DFT results

## cubic HoTl(111)/rhombohedral Te4O9(0001) interface
r2SCAN+rVV10 with HSE06 band edges results
remark: this method failed a lab check: a barrier's change between two metals on one substrate; 4f levels left out
electron barrier: 0.218 eV
hole barrier: 3.40 eV

## Fm-3m Al(100) on Cmc21 BaZnF4(010)
r2SCAN+rVV10 with HSE06 band edges results
remark: this method failed a lab check: a barrier's change between two metals on one substrate
electron barrier: 0.781 eV
hole barrier: 6.39 eV